Calculated properties

formula & symmetry & system & theory & remark & mean electron mass [electron masses] & measured \\
\hline
GaAl4P4As & R3m & at 6 GPa & DFT-LDA & - & 0.31 & - \\
Th$_{2}$CeO$_{6}$ & Immm, no. 71 & - & DFT (PBEsol) & doubtful & 9.15 & - \\
brookite (titanium dioxide) & - & biaxially strained by +1.6% in the (010) plane, cell otherwise fixed & DFT (PBEsol) & - & 1.70 & unstrained TiO2 (anatase, I41/amd): electron mass 1 m_e (approximate) \\
Ga$_{5}$AlSb$_{6}$ & P3m1, no. 156 & at a pressure of 6 GPa & r2SCAN+rVV10 & doubtful & 0.12 & - \\
CsRbF2 & P4/mmm & - & r2SCAN+D3(BJ) & - & 0.45 & - \\
strontium magnesium niobate (Sr$_{3}$MgNb$_{2}$O$_{9}$) & P$\bar{3}$m1, no. 164 & uniaxially strained by +1% along [11$\bar{2}$0], zero transverse strain & RPBE & - & 0.70 & - \\
ordered Mg$_{0.5}$Cd$_{0.5}$ZnSiO$_{4}$ & C2, no. 5 & biaxially strained by -1.5% in the (010) plane, cell otherwise fixed & SCAN & - & 0.36 & - \\
Ba$_{3}$SrNb$_{2}$O$_{9}$ & P$\bar{3}$m1, no. 164 & (0001) in-plane biaxial strain of +1.5% & DFT-LDA & - & 0.71 & - \\
marcasite-type iron diselenide & Pnnm, no. 58 & - & MS2 & - & 0.62 & - \\
scandium aluminate (ScAlO$_{3}$) & R$\bar{3}$c, no. 167 & - & DFT (PBEsol) & - & 2.10 & - \\
SrPbZrTiO6 & F-43m & +2.4% biaxial strain in the (001) plane & DFT (PBE) & doubtful & 0.75 & - \\
ordered Ga$_{0.6}$Al$_{0.4}$Sb & R3m, no. 160 & - & r2SCAN meta-GGA & - & 0.06 & - \\
TiSiO4 & P2 & -3.6% uniaxial strain along [010] & DFT (PBEsol) & doubtful & 1.81 & - \\
B$_{4}$SbP$_{3}$ & P$\bar{4}$3m, no. 215 & (110) in-plane biaxial strain of +2% & DFT (PBE) & - & 0.33 & - \\
Ag2PbGeTe4 & Ama2 & - & AM05 & - & 0.34 & - \\
lutetium niobate (LuNbO$_{4}$) & Cmmm, no. 65 & - & DFT (PBEsol) & - & 0.81 & - \\